Simulation summary

Task: estimate the DD-PBE0 on HSE06 geometries result for Os_Al in alpha-Al₂O₃ (charge +3, spin 1, about C1 symmetry, nucleus: Al with 6 O at 1.79 to 2.10 Å, 2.92 Å from the atom with the most spin).
Answer: e²qQ/h of ²⁷Al -4.39 MHz and Voronoi spin population of the atom 0.004 electrons

Task: estimate the PBEsol on HSE06 geometries result for Be on Al's site next to interstitial H in wurtzite AlN (P63mc) (charge -1, spin 1/2, about Cs symmetry, nucleus: Al with 4 N at 1.87 to 1.91 Å, 3.86 Å from the atom with the most spin, mean of 2 alike) (remark: this charge is never the stable one).
Answer: e²qQ/h of ²⁷Al -3.13 MHz and Voronoi spin population of the atom 0.018 electrons